Relaxed structures from a DFT study of the reaction N-Ta(NtBu)(NEt2)2* + N2H4 → N-Ta(NtBu)(NEt2)(NHNH2)* + HNEt2 (co-reactant's ligand exchange; following N-H* + Ta(NtBu)(NEt2)3 → N-Ta(NtBu)(NEt2)2* + HNEt2; the grafted Ta is bonded to one NH of the surface) on β-Si3N4(0001) with 6.0 NH2 and 6.0 NH per nm²

They can include metastable forms, forms that only their symmetry keeps from distorting, and reference structures, such as a clean host or a free molecule. Many lattices were held, and may come from another functional. Learned potentials proposed many of the starting structures, and made any amorphous part.

A slab (12 C, 73 H, 72 N, 45 Si and 1 Ta atoms), relaxed in r2SCAN+rVV10 with the first 60 atoms held:
203
Lattice="13.1581 0 0 -6.5791 11.3953 0 0 0 27.5" pbc="T T F"
H 10.907 0.976 6
H 6.859 1.361 6
H 1.971 1.461 6
H 4.328 4.775 6
H 0.28 5.159 6
H 8.55 5.26 6
H -2.251 8.573 6
H 6.859 8.958 6
H 1.971 9.058 6
H 4.546 1.866 6.36
H -0.657 2.727 6.36
H 9.269 3.005 6.359
H -2.033 5.664 6.36
H 5.922 6.525 6.36
H 2.689 6.803 6.359
H 4.546 9.463 6.36
H -0.657 10.323 6.36
H -3.89 10.602 6.359
N 8.772 0 7.197
Si 10.487 0.212 7.197
Si 7.731 1.379 7.197
Si 1.52 2.207 7.197
N -0.203 2.392 7.197
N 4.609 2.426 7.197
N 8.752 2.779 7.197
N 2.193 3.798 7.197
Si 3.908 4.011 7.197
Si 1.152 5.177 7.197
Si 8.099 6.006 7.197
N -1.97 6.225 7.197
N 6.376 6.191 7.197
N 2.173 6.577 7.197
N -4.386 7.597 7.197
Si -2.672 7.809 7.197
Si 7.731 8.975 7.197
Si 1.52 9.804 7.197
N -0.203 9.989 7.197
N 4.609 10.023 7.197
N -4.406 10.375 7.197
N 4.386 0 8.649
N 10.985 1.02 8.649
N 1.97 1.372 8.649
N 6.783 1.406 8.649
Si 5.059 1.591 8.649
Si -1.152 2.42 8.649
Si 9.251 3.586 8.649
N -2.193 3.799 8.649
N 4.406 4.818 8.649
N 0.203 5.205 8.649
N 8.549 5.171 8.649
Si -1.52 5.389 8.649
Si 5.427 6.218 8.649
Si 2.672 7.384 8.649
N 4.386 7.597 8.649
N -2.173 8.617 8.649
N 1.97 8.969 8.649
N 6.782 9.003 8.649
Si 5.059 9.188 8.649
Si -1.152 10.017 8.649
Si -3.908 11.183 8.649
N 8.774 0 10.121
Si 10.494 0.202 10.105
Si 7.74 1.388 10.097
Si 1.504 2.205 10.103
N -0.221 2.39 10.098
N 4.613 2.411 10.095
N 8.762 2.791 10.094
N 2.192 3.796 10.131
Si 3.913 3.998 10.101
Si 1.161 5.187 10.098
Si 8.086 6.007 10.1
N -1.962 6.212 10.095
N 6.361 6.188 10.094
N 2.185 6.586 10.092
N -4.386 7.597 10.13
Si -2.665 7.798 10.102
Si 7.739 8.988 10.101
Si 1.506 9.806 10.097
N -0.22 9.989 10.095
N 4.621 10.012 10.094
N -4.398 10.39 10.097
N 6.792 1.419 11.545
Si 2.672 7.402 11.549
N 1.953 8.968 11.541
N 10.99 1.001 11.567
N 1.946 1.373 11.561
Si 5.074 1.586 11.556
Si -1.165 2.404 11.561
Si 9.249 3.6 11.553
N 4.41 4.801 11.555
N 0.216 5.217 11.552
N 8.536 5.174 11.553
Si -1.503 5.387 11.555
Si 5.417 6.205 11.554
N 4.391 7.597 11.643
N -2.171 8.599 11.557
N 6.797 9.014 11.553
Si 5.077 9.186 11.555
Si -1.161 10.001 11.561
Si -3.913 11.196 11.562
N -2.19 3.799 11.652
N -2.193 11.393 11.655
N 4.571 2.455 12.938
N 8.751 2.722 12.932
N 6.421 6.21 12.938
N -2.014 6.25 12.94
N 2.177 6.532 12.932
N -0.156 9.993 12.945
N 4.573 10.049 12.937
N -4.412 10.322 12.947
Si 10.459 0.213 13.029
Si 7.722 1.355 13.003
Si 1.538 2.214 13.02
N -0.166 2.423 12.958
Si 3.901 4.025 13.018
Si 1.154 5.171 13.005
Si 8.116 6.004 13.013
Si -2.683 7.822 13.02
Si 7.718 8.955 13.018
Si 1.544 9.794 13.007
N 2.182 11.387 13.127
N 2.193 3.802 13.175
N 8.77 7.593 13.18
H 4.173 1.822 13.634
H 9.485 2.704 13.638
H -0.472 3.159 13.598
H -2.433 5.616 13.621
H 2.925 6.502 13.626
H 6.086 6.9 13.613
H 4.156 9.413 13.62
H -3.649 10.265 13.624
H -0.48 10.685 13.623
N 6.758 1.269 14.429
H 11.878 1.33 14.392
N 2.106 1.387 14.426
N 4.336 4.925 14.429
N 0.156 5.102 14.417
N 8.678 5.17 14.425
N -2.249 8.722 14.43
N 6.712 8.857 14.42
N 2.167 9.004 14.405
N 10.906 1.008 14.502
H -0.5 5.863 14.549
H 1.814 0.429 14.552
H 6.127 2.037 14.617
H 8.343 4.224 14.558
H 5.318 5.135 14.552
H 1.827 8.079 14.632
H -1.269 8.931 14.569
H 6.048 9.598 14.603
H 7.329 1.036 15.237
H 2.194 9.61 15.219
H 2.044 1.915 15.287
H 3.923 4.578 15.285
H 0.691 4.929 15.259
H 8.577 5.708 15.276
H -2.689 8.408 15.286
H 7.191 8.57 15.262
H -1.094 3.129 15.964
H 0.015 10.231 16.046
H -2.249 4.41 16.167
H -5.453 10.588 16.181
Ta 10.446 0.856 16.459
C -1.706 3.632 16.725
N 8.847 0.131 16.878
H 1.005 9.06 16.945
H 6.282 1.19 16.963
H 0.004 1.301 17.015
C 0.371 9.946 17.039
H 8.047 3.827 17.108
C -5.392 10.924 17.219
H 2.1 0.119 17.338
N 10.521 2.656 17.295
H -0.051 4.92 17.263
N 5.256 11.118 17.334
H 5.832 9.093 17.396
H 9.184 5.116 17.544
C -0.033 0.364 17.592
H 4.121 9.413 17.588
H -0.497 9.68 17.653
C 1.138 11.105 17.689
C -0.784 4.276 17.755
C 6.734 0.872 17.904
C 8.676 4.22 17.913
C 5.112 9.774 17.876
H -5.299 10.041 17.858
H -0.249 3.515 18.333
H 7.234 1.73 18.356
C 9.675 3.162 18.367
H -1.337 4.904 18.458
H 5.926 0.556 18.572
H 0.044 0.669 18.65
H 8.03 4.521 18.743
H 9.138 2.312 18.793
H 2.331 9.791 18.943
C 1.657 10.644 19.058
H 10.294 3.567 19.18
C 5.275 9.692 19.39
H 8.788 0.055 19.55
H 5.083 8.672 19.738
H 6.287 9.962 19.706
H 0.829 10.342 19.707
H 4.574 10.365 19.89

A slab (12 C, 73 H, 72 N, 45 Si and 1 Ta atoms), relaxed in r2SCAN+rVV10 with the first 60 atoms held:
203
Lattice="13.1581 0 0 -6.5791 11.3953 0 0 0 27.5" pbc="T T F"
H 10.907 0.976 6
H 6.859 1.361 6
H 1.971 1.461 6
H 4.328 4.775 6
H 0.28 5.159 6
H 8.55 5.26 6
H -2.251 8.573 6
H 6.859 8.958 6
H 1.971 9.058 6
H 4.546 1.866 6.36
H -0.657 2.727 6.36
H 9.269 3.005 6.359
H -2.033 5.664 6.36
H 5.922 6.525 6.36
H 2.689 6.803 6.359
H 4.546 9.463 6.36
H -0.657 10.323 6.36
H -3.89 10.602 6.359
N 8.772 0 7.197
Si 10.487 0.212 7.197
Si 7.731 1.379 7.197
Si 1.52 2.207 7.197
N -0.203 2.392 7.197
N 4.609 2.426 7.197
N 8.752 2.779 7.197
N 2.193 3.798 7.197
Si 3.908 4.011 7.197
Si 1.152 5.177 7.197
Si 8.099 6.006 7.197
N -1.97 6.225 7.197
N 6.376 6.191 7.197
N 2.173 6.577 7.197
N -4.386 7.597 7.197
Si -2.672 7.809 7.197
Si 7.731 8.975 7.197
Si 1.52 9.804 7.197
N -0.203 9.989 7.197
N 4.609 10.023 7.197
N -4.406 10.375 7.197
N 4.386 0 8.649
N 10.985 1.02 8.649
N 1.97 1.372 8.649
N 6.783 1.406 8.649
Si 5.059 1.591 8.649
Si -1.152 2.42 8.649
Si 9.251 3.586 8.649
N -2.193 3.799 8.649
N 4.406 4.818 8.649
N 0.203 5.205 8.649
N 8.549 5.171 8.649
Si -1.52 5.389 8.649
Si 5.427 6.218 8.649
Si 2.672 7.384 8.649
N 4.386 7.597 8.649
N -2.173 8.617 8.649
N 1.97 8.969 8.649
N 6.782 9.003 8.649
Si 5.059 9.188 8.649
Si -1.152 10.017 8.649
Si -3.908 11.183 8.649
N 8.774 0.001 10.122
Si 10.495 0.202 10.106
Si 7.74 1.388 10.097
Si 1.504 2.206 10.102
N -0.221 2.39 10.098
N 4.614 2.412 10.095
N 8.762 2.791 10.094
N 2.192 3.796 10.131
Si 3.913 3.998 10.101
Si 1.161 5.188 10.098
Si 8.086 6.006 10.1
N -1.962 6.212 10.095
N 6.361 6.188 10.094
N 2.184 6.586 10.092
N -4.385 7.596 10.13
Si -2.665 7.798 10.101
Si 7.739 8.987 10.101
Si 1.505 9.807 10.097
N -0.22 9.99 10.095
N 4.621 10.012 10.094
N -4.398 10.391 10.097
N 6.793 1.42 11.547
Si 2.672 7.403 11.549
N 1.952 8.968 11.541
N 10.991 1 11.568
N 1.946 1.375 11.56
Si 5.075 1.588 11.557
Si -1.165 2.404 11.561
Si 9.25 3.6 11.554
N 4.41 4.801 11.554
N 0.217 5.218 11.552
N 8.535 5.173 11.554
Si -1.503 5.387 11.555
Si 5.417 6.205 11.554
N 4.39 7.597 11.643
N -2.171 8.599 11.557
N 6.797 9.014 11.554
Si 5.078 9.185 11.555
Si -1.162 10.003 11.559
Si -3.913 11.197 11.561
N 4.386 0 11.654
N -2.19 3.799 11.652
N 4.573 2.457 12.94
N 8.754 2.721 12.933
N 6.422 6.212 12.938
N -2.013 6.251 12.939
N 2.177 6.533 12.932
N -0.157 9.997 12.943
N 4.572 10.046 12.936
N -4.41 10.322 12.946
Si 10.461 0.21 13.031
Si 7.724 1.355 13.004
Si 1.539 2.216 13.019
N -0.165 2.424 12.957
Si 3.901 4.027 13.018
Si 1.154 5.173 13.006
Si 8.117 6.005 13.014
Si -2.682 7.823 13.02
Si 7.72 8.956 13.018
Si 1.542 9.795 13.006
N 2.183 11.386 13.13
N 2.193 3.804 13.175
N 8.771 7.594 13.181
H 4.174 1.825 13.635
H 9.489 2.703 13.639
H -0.473 3.159 13.599
H -2.433 5.617 13.621
H 2.927 6.5 13.623
H 6.084 6.897 13.615
H 4.16 9.41 13.622
H -3.645 10.265 13.622
H -0.482 10.688 13.622
N 6.76 1.271 14.43
H 11.891 1.318 14.385
N 2.11 1.389 14.421
N 4.332 4.933 14.427
N 0.155 5.104 14.418
N 8.678 5.17 14.426
N -2.248 8.723 14.429
N 6.717 8.868 14.423
N 2.157 9.003 14.404
H 1.82 0.429 14.546
N 10.92 0.996 14.505
H -0.5 5.865 14.549
H 6.128 2.038 14.616
H 8.347 4.223 14.558
H 5.313 5.137 14.565
H 1.826 8.076 14.63
H -1.269 8.934 14.568
H 6.069 9.625 14.604
H 7.335 1.046 15.238
H 2.183 9.608 15.217
H 2.053 1.914 15.283
H 3.897 4.611 15.282
H 0.688 4.931 15.261
H 8.579 5.707 15.279
H -2.688 8.41 15.285
H 7.205 8.598 15.267
H -1.011 3.079 15.992
H 0.028 10.271 16.079
H -2.152 4.365 16.222
H -5.381 10.628 16.193
H 4.777 8.495 16.353
Ta 10.495 0.812 16.468
C -1.612 3.574 16.766
N 8.879 0.143 16.905
H 6.326 1.232 16.968
H -0.039 1.298 17
H 0.997 9.089 16.985
H 8.15 3.799 17.117
H 3.33 9.142 17.129
C 0.38 9.987 17.074
C -5.326 11.008 17.216
H 2.116 0.281 17.29
N 10.607 2.6 17.325
H 0.062 4.834 17.311
C 4.333 8.754 17.319
N 5.305 11.04 17.321
C -0.025 0.363 17.582
H 9.291 5.077 17.572
H -0.492 9.738 17.689
C 1.162 11.14 17.717
C -0.678 4.194 17.8
C 6.772 0.922 17.915
C 8.773 4.183 17.93
H 4.24 7.841 17.915
H -5.138 10.165 17.885
C 5.176 9.782 18.052
H 6.174 9.356 18.21
H 7.28 1.781 18.357
C 9.757 3.113 18.391
H -0.15 3.42 18.365
H -1.22 4.822 18.511
H 5.959 0.623 18.584
H 0.025 0.677 18.64
H 9.207 2.268 18.811
H 8.121 4.484 18.755
H 2.332 9.829 19
H 4.761 9.962 19.058
C 1.67 10.692 19.097
H 10.374 3.51 19.21
H 8.809 0.104 19.578
H 0.833 10.415 19.747

A slab (12 C, 73 H, 72 N, 45 Si and 1 Ta atoms), relaxed in r2SCAN+rVV10 with the first 60 atoms held:
203
Lattice="13.1581 0 0 -6.5791 11.3953 0 0 0 27.5" pbc="T T F"
H 10.907 0.976 6
H 6.859 1.361 6
H 1.971 1.461 6
H 4.328 4.775 6
H 0.28 5.159 6
H 8.55 5.26 6
H -2.251 8.573 6
H 6.859 8.958 6
H 1.971 9.058 6
H 4.546 1.866 6.36
H -0.657 2.727 6.36
H 9.269 3.005 6.359
H -2.033 5.664 6.36
H 5.922 6.525 6.36
H 2.689 6.803 6.359
H 4.546 9.463 6.36
H -0.657 10.323 6.36
H -3.89 10.602 6.359
N 8.772 0 7.197
Si 10.487 0.212 7.197
Si 7.731 1.379 7.197
Si 1.52 2.207 7.197
N -0.203 2.392 7.197
N 4.609 2.426 7.197
N 8.752 2.779 7.197
N 2.193 3.798 7.197
Si 3.908 4.011 7.197
Si 1.152 5.177 7.197
Si 8.099 6.006 7.197
N -1.97 6.225 7.197
N 6.376 6.191 7.197
N 2.173 6.577 7.197
N -4.386 7.597 7.197
Si -2.672 7.809 7.197
Si 7.731 8.975 7.197
Si 1.52 9.804 7.197
N -0.203 9.989 7.197
N 4.609 10.023 7.197
N -4.406 10.375 7.197
N 4.386 0 8.649
N 10.985 1.02 8.649
N 1.97 1.372 8.649
N 6.783 1.406 8.649
Si 5.059 1.591 8.649
Si -1.152 2.42 8.649
Si 9.251 3.586 8.649
N -2.193 3.799 8.649
N 4.406 4.818 8.649
N 0.203 5.205 8.649
N 8.549 5.171 8.649
Si -1.52 5.389 8.649
Si 5.427 6.218 8.649
Si 2.672 7.384 8.649
N 4.386 7.597 8.649
N -2.173 8.617 8.649
N 1.97 8.969 8.649
N 6.782 9.003 8.649
Si 5.059 9.188 8.649
Si -1.152 10.017 8.649
Si -3.908 11.183 8.649
N 8.774 0.001 10.123
Si 10.495 0.202 10.108
Si 7.74 1.389 10.097
Si 1.503 2.205 10.102
N -0.222 2.388 10.1
N 4.613 2.411 10.094
N 8.763 2.791 10.094
N 2.191 3.795 10.13
Si 3.912 3.997 10.1
Si 1.161 5.188 10.098
Si 8.086 6.007 10.1
N -1.962 6.211 10.095
N 6.362 6.188 10.093
N 2.184 6.587 10.091
N -4.385 7.597 10.13
Si -2.665 7.797 10.102
Si 7.739 8.987 10.101
Si 1.506 9.807 10.097
N -0.22 9.99 10.095
N 4.622 10.013 10.094
N -4.397 10.389 10.096
N 6.793 1.42 11.545
Si 2.673 7.403 11.548
N 1.952 8.969 11.541
N 10.99 0.998 11.574
N 1.945 1.372 11.559
Si 5.075 1.586 11.554
Si -1.165 2.401 11.564
Si 9.251 3.601 11.552
N 4.41 4.801 11.553
N 0.217 5.218 11.552
N 8.535 5.173 11.553
Si -1.502 5.385 11.554
Si 5.415 6.206 11.552
N 4.39 7.598 11.641
N -2.169 8.597 11.557
N 6.797 9.015 11.554
Si 5.078 9.187 11.555
Si -1.161 10.001 11.56
Si -3.912 11.195 11.561
N -2.189 3.798 11.653
N -2.192 11.393 11.653
N 4.567 2.455 12.935
N 8.754 2.724 12.931
N -2.014 6.247 12.939
N 6.419 6.212 12.935
N 2.181 6.53 12.93
N -0.156 9.997 12.945
N 4.57 10.045 12.939
N -4.408 10.319 12.945
Si 10.461 0.211 13.041
Si 7.722 1.359 13.003
Si 1.539 2.212 13.018
N -0.166 2.42 12.961
Si 3.899 4.025 13.015
Si 1.156 5.171 13.005
Si 8.112 6.003 13.013
Si -2.682 7.82 13.019
Si 7.721 8.954 13.018
Si 1.544 9.796 13.007
N 2.18 11.389 13.139
N 2.192 3.801 13.173
N 8.771 7.591 13.18
H 4.165 1.822 13.627
H 9.482 2.716 13.643
H -0.468 3.159 13.6
H -2.44 5.612 13.615
H 2.932 6.495 13.62
H 6.085 6.901 13.612
H 4.146 9.407 13.617
H -3.645 10.264 13.623
H -0.482 10.693 13.618
N 6.745 1.294 14.42
H 11.863 1.336 14.429
N 2.118 1.386 14.418
N 4.331 4.926 14.426
N 0.163 5.108 14.418
N 8.665 5.174 14.429
N -2.246 8.717 14.431
N 6.714 8.86 14.418
N 2.173 8.995 14.397
N 10.898 0.992 14.523
H -0.497 5.867 14.542
H 1.823 0.429 14.555
H 6.104 2.062 14.573
H 8.339 4.227 14.576
H 5.31 5.144 14.554
H 1.842 8.066 14.616
H -1.266 8.93 14.563
H 6.03 9.589 14.573
H 7.307 1.098 15.245
H 2.199 9.593 15.216
H 2.068 1.918 15.277
H 3.908 4.596 15.284
H 0.694 4.943 15.264
H 8.568 5.721 15.276
H -2.672 8.383 15.286
H 7.197 8.609 15.271
H -1.274 3.292 15.862
H -2.338 4.664 15.875
H -0.026 10.461 15.886
H -5.8 10.744 16.223
Ta 10.293 1.081 16.455
C -1.947 3.862 16.519
H -0.108 1.617 16.765
H 0.881 9.226 16.789
N 10.108 3 16.934
C 0.256 10.117 16.883
N 8.741 0.308 16.95
H 6.235 1.423 16.976
H 1.952 0.302 17.154
C -5.606 11.21 17.192
H 8.086 3.36 17.318
H -0.312 5.063 17.284
H 3.975 9.173 17.313
H 5.722 8.948 17.4
H -0.656 9.832 17.418
C -0.12 0.824 17.53
H 9.135 4.762 17.503
N 11.697 0.255 17.598
C 9.065 3.68 17.693
C -1.141 4.459 17.667
C 0.988 11.221 17.658
C 6.584 0.98 17.911
H -5.552 10.422 17.948
C 4.837 9.207 17.987
H -0.732 3.674 18.311
H -1.759 5.114 18.286
H 5.708 0.609 18.453
H 0.126 1.322 18.483
H 7.053 1.758 18.515
C 4.967 10.596 18.6
H 4.7 8.446 18.763
H 2.092 9.805 18.883
C 1.411 10.649 19.018
C 9.134 3.416 19.194
H 4.084 10.802 19.211
H 5.827 10.624 19.284
H 9.086 2.34 19.383
H 8.493 0.017 19.616
H 10.068 3.786 19.623
H 0.535 10.299 19.573
H 8.299 3.895 19.716

A slab (12 C, 73 H, 72 N, 45 Si and 1 Ta atoms), relaxed in r2SCAN+rVV10 with the first 60 atoms held:
203
Lattice="13.1581 0 0 -6.5791 11.3953 0 0 0 27.5" pbc="T T F"
H 10.907 0.976 6
H 6.859 1.361 6
H 1.971 1.461 6
H 4.328 4.775 6
H 0.28 5.159 6
H 8.55 5.26 6
H -2.251 8.573 6
H 6.859 8.958 6
H 1.971 9.058 6
H 4.546 1.866 6.36
H -0.657 2.727 6.36
H 9.268 3.005 6.359
H -2.033 5.664 6.36
H 5.922 6.525 6.36
H 2.69 6.803 6.359
H 4.546 9.463 6.36
H -0.657 10.323 6.36
H -3.89 10.602 6.359
N 8.772 0 7.197
Si 10.487 0.212 7.197
Si 7.731 1.378 7.197
Si 1.52 2.207 7.197
N -0.203 2.392 7.197
N 4.609 2.426 7.197
N 8.752 2.779 7.197
N 2.193 3.798 7.197
Si 3.908 4.011 7.197
Si 1.152 5.177 7.197
Si 8.099 6.006 7.197
N -1.97 6.225 7.197
N 6.376 6.19 7.197
N 2.173 6.577 7.197
N -4.386 7.597 7.197
Si -2.672 7.809 7.197
Si 7.731 8.975 7.197
Si 1.52 9.804 7.197
N -0.203 9.989 7.197
N 4.609 10.023 7.197
N -4.406 10.375 7.197
N 4.386 0 8.649
N 10.985 1.02 8.649
N 1.97 1.372 8.649
N 6.782 1.406 8.649
Si 5.059 1.591 8.649
Si -1.152 2.42 8.649
Si 9.251 3.586 8.649
N -2.193 3.798 8.649
N 4.406 4.818 8.649
N 0.203 5.205 8.649
N 8.549 5.171 8.649
Si -1.52 5.39 8.649
Si 5.427 6.218 8.649
Si 2.672 7.384 8.649
N 4.386 7.597 8.649
N -2.173 8.617 8.649
N 1.97 8.969 8.649
N 6.782 9.003 8.649
Si 5.059 9.188 8.649
Si -1.152 10.017 8.649
Si -3.908 11.183 8.649
Si 10.491 0.199 10.098
Si 7.74 1.389 10.098
Si 1.506 2.209 10.101
N -0.218 2.394 10.094
N 4.613 2.413 10.093
N 8.762 2.792 10.095
N 2.192 3.8 10.13
Si 3.913 3.998 10.1
Si 1.159 5.191 10.1
Si 8.086 6.007 10.102
N -1.962 6.211 10.095
N 6.36 6.19 10.095
N 2.183 6.593 10.099
N -4.387 7.597 10.13
Si -2.665 7.797 10.101
Si 7.738 8.987 10.1
Si 1.506 9.802 10.108
N -0.218 9.986 10.094
N 4.615 10.007 10.096
N -4.401 10.389 10.093
N 2.193 11.393 10.124
N 10.991 1.002 11.546
N 6.793 1.422 11.543
N 4.384 -0.001 11.64
N 1.954 1.377 11.553
Si 5.077 1.584 11.551
Si -1.163 2.407 11.555
Si 9.244 3.602 11.559
N 4.41 4.801 11.556
N 0.217 5.224 11.554
N 8.534 5.177 11.556
Si -1.505 5.386 11.558
Si 5.418 6.205 11.557
Si 2.664 7.404 11.563
N -2.169 8.6 11.554
N 1.945 8.973 11.574
N 6.793 9.014 11.554
Si 5.073 9.183 11.557
Si -1.164 10.005 11.553
Si -3.912 11.199 11.553
N -2.194 3.798 11.651
N 4.385 7.595 11.657
N -0.157 2.411 12.935
N 4.573 2.447 12.937
N 8.735 2.738 12.943
N 6.423 6.215 12.94
N -2.009 6.255 12.942
N -0.169 10.019 12.936
N 4.562 10.054 12.937
N -4.405 10.325 12.936
Si 10.469 0.234 13.008
Si 7.715 1.366 13.008
Si 1.536 2.204 13.017
Si 3.902 4.011 13.011
Si 1.146 5.153 13.012
Si 8.121 6.008 13.02
N 2.183 6.524 12.961
Si -2.677 7.827 13.018
Si 7.728 8.96 13.01
Si 1.523 9.826 13.039
N 8.769 0.012 13.137
N 2.197 3.794 13.174
N -4.383 7.599 13.177
H 4.173 1.813 13.629
H 9.498 2.672 13.621
H -0.505 3.079 13.624
H -2.431 5.623 13.624
H 2.983 6.395 13.587
H 6.093 6.905 13.616
H 4.182 9.428 13.646
H -3.64 10.271 13.612
H -0.517 10.695 13.618
N 10.883 1.135 14.414
N 6.732 1.235 14.414
N 2.098 1.376 14.427
N 4.337 4.916 14.424
N 0.138 5.057 14.409
N 8.684 5.184 14.43
H 1.901 8.017 14.351
N -2.25 8.737 14.423
N 6.727 8.88 14.418
H 5.323 5.116 14.543
N 1.977 9.032 14.506
H 1.791 0.42 14.55
H 11.861 1.312 14.592
H 8.384 4.228 14.569
H -0.524 5.803 14.571
H -1.274 8.947 14.588
H 6.036 9.607 14.55
H 6.098 1.979 14.662
H 7.21 0.833 15.212
H 10.399 0.812 15.245
H 2.014 1.905 15.285
H 3.933 4.543 15.275
H 0.626 4.797 15.255
H 8.634 5.721 15.286
H -2.724 8.457 15.271
H 7.239 8.705 15.274
H 5.251 7.369 15.939
H 3.527 7.165 15.963
H 8.628 2.33 16.097
H 1.26 6.8 16.244
H 5.982 10.994 16.203
Ta 2.33 9.46 16.447
H -1.174 7.236 16.582
C 4.371 7.509 16.586
N 4.203 8.932 16.876
H 6.436 1.324 17.036
H 10.129 2.136 17.012
H -0.741 5.558 16.953
N 2.111 11.16 16.993
C 9.042 2.205 17.101
C 5.632 10.936 17.237
H 11.322 0.167 17.321
C -0.609 6.597 17.267
C 0.868 6.978 17.255
H 4.527 5.565 17.53
H 6.205 8.884 17.452
N 1.123 8.375 17.608
C 5.313 9.506 17.627
H 8.807 3.099 17.687
C 8.458 0.959 17.781
C 4.469 6.619 17.82
H 1.42 6.294 17.921
H 6.41 11.345 17.889
C 6.948 1.162 17.986
H -1.041 6.69 18.266
H 5.362 6.849 18.405
H 6.501 0.286 18.462
H 3.597 6.757 18.466
H 6.768 2.033 18.624
H 5.12 9.454 18.711
C 0.605 8.773 18.913
H -0.483 8.618 18.955
H 0.764 9.846 19.011
H 10.197 0.65 19.058
C 9.119 0.796 19.16
H 2.13 11.325 19.687
H 8.95 1.685 19.776
H 1.105 6.98 20.058
C 1.269 8.06 20.085
H 2.348 8.241 20.079
H 0.864 8.43 21.032
